Compound, Symmetry, Case, Theory, Remark, Result
amorphous InZnO_x (In/Zn = 5/1), -, "Zn atom (bonded to 4 O; 2.74 Å from the defect) at an O vacancy holding two H (charge +2; as one H on metal and a hydroxyl; the missing O was bonded to 2 In and 1 Zn; nearest metals Zn at 1.9 Å, In at 2.3 Å, In at 2.5 Å, Zn at 2.7 Å and In at 3.4 Å)", LAK on r2SCAN geometries, such values missed their lab check; a learned potential made the glass, quadrupole coupling C_Q of ⁶⁷Zn 17.4 MHz
Mo2C, Pbcn, "Ga migration by the vacancy mechanism, on Mo's site, paired with a vacancy of Mo, axes a < c < b", r²SCAN, -, Bader charge of Ga (in the lowest state) 0.46 e; magnetic moment of Ga (in the lowest state) 0 μB; relaxation volume (in the lowest state) -1.8 Å³; shortest Ga-C distance (in the lowest state) 2.01 Å; shortest Ga-Mo distance (in the lowest state) 2.52 Å
reaction Al(CH3)3* + ZrBr4* → Al(CH3)3Br* + ZrBr3* on Al-terminated D023-ZrAl3(110), -, -, rev-vdW-DF2, "close to its periodic image, so may depend on the cell's size", Zr-Br distance in the transition state (breaking bond) 3.86 Å; Al-Br distance in the transition state (forming bond) 2.77 Å; magnitude of the transition state's imaginary frequency (rigid slab) 39 cm-1; net Bader charge on the adsorbate in the transition state -1.45 e; zero-point correction to the forward barrier 0.02 eV
ordered Ga0.875Al0.125As, F-43m, "Au on the Al site (Au_{Al}), alloy with an ordered atomic arrangement", HSE06, this charge state isn't settled, "distance from the Au atom to its nearest neighbour, As (charge +1) 2.46 Å; displacement of the Au atom from the lattice site (charge +1) 0.06 Å"
amorphous InGaZnO_x (In/Ga/Zn molar ratio 3/2/1), -, "O vacancy holding one H (charge 0; as H on metal; the missing O was bonded to 2 In, 1 Ga and 1 Zn; nearest metals Zn at 1.9 Å, Ga at 2.0 Å, In at 2.5 Å, In at 3.0 Å and In at 3.6 Å)", HSE06 on r2SCAN geometries, not checked against measurements; a learned potential made the glass; it may ionize in a larger cell; this form is never the stable one in HSE06, "standard deviation of the whole ESR pattern from In, Ga and H hyperfine splittings 132.1 mT; standard deviation of the whole ESR pattern from In, Ga and H hyperfine splittings (without the nucleus that adds most) 78.8 mT; participation ratio of the spin (as a share of a cell of about 170 atoms) 0.028"
"tetragonal HfO2:Sr,Nb (P42/nmc, 3.12% Sr and 6.25% Nb relative to all cations)", -, "zero pressure, one Hf29Nb2SrO64 SQS", GGA-PBEsol, "not checked against measurements; the tetragonal cell is distorted, and is tetragonal only on average", mean optical permittivity 5.27
C, Fd-3m, "S on C's site next to interstitial H, net spin 0 μB at charge +1 and 1 μB at charge 0", HSE06, -, mass-weighted displacement ΔQ between the charge states (+1/0) 0.99 amu^½ Å; largest displacement of an atom between the charge states (+1/0) 0.12 Å
amorphous GaZnO_x (Ga/Zn = 5/1), -, "O atom (bonded to 2 Ga and 1 Zn; 3.84 Å from the defect) at interstitial H (charge +1; as a hydroxyl; nearest metals Ga at 2.4 Å, Zn at 2.5 Å, Ga at 3.0 Å, Ga at 3.1 Å and Ga at 3.2 Å)", r²SCAN, such values missed their lab check; a learned potential made the glass, quadrupole coupling C_Q of ¹⁷O 5.21 MHz; field-gradient asymmetry η 0.37
amorphous InZnO_x (In/Zn = 2/1), -, "O atom (neighbours Zn at 2.04 Å (which has 4 O), In at 2.11 Å (5 O), In at 2.18 Å (6 O)), quenched structure 4, no defects, broadening of 1 eV, energy axis shifted so the ZnO peak matches experiment", r2SCAN with a full core hole, not checked against measurements; a learned potential made the glass, peak cross-section of the O K-edge absorption (1st of 5 peaks) 0.97 Mb; peak cross-section of the O K-edge absorption (2nd of 5 peaks) 0.64 Mb; peak cross-section of the O K-edge absorption (3rd of 5 peaks) 0.69 Mb; peak cross-section of the O K-edge absorption (4th of 5 peaks) 0.41 Mb; peak cross-section of the O K-edge absorption (5th of 5 peaks) 0.41 Mb
3C-CSi, F-43m, "Au on the Si site (Au_{Si}), 3C polytype, charge 0, spin 3/2, about Td symmetry, nucleus: Au with 4 C at 2.12 to 2.13 Å, part of the defect and with the most spin", HSE06, "transition-metal guests' couplings missed their lab check; the orbital term is left out, and may be large", isotropic ¹⁹⁷Au hyperfine coupling a -76.8 MHz; axial ¹⁹⁷Au hyperfine coupling b (A∥ = a + 2b) 0.00 MHz
regular Si-Si bond with 2 added H atoms near the Si4O5N2/Si(001) interface, -, distance from interface 2 into the amorphous Si4O5N2: 0.1 Å, TASK, one site in one model; one charge is only metastable; the passivant doesn't stay bonded at the defect; the defect moves or rebonds away from this site; includes a wider rearrangement of the stack; the same calculation in HSE06 missed its lab check, transition level above valence band of Si (+1/0) -1.38 eV
bare β-Ga2O3(010), -, "ordered monolayer of the amine C12H27N (R-NH2 → RNH2*, R = dodecyl), 1.46 molecules per nm², 1 per cell", r2SCAN+rVV10 on rev-vdW-DF2 geometries, this kind of calculation missed its lab check; such changes were mostly too negative, "change in work function on coating (the step in the vacuum level, with no band bending) -0.91 eV"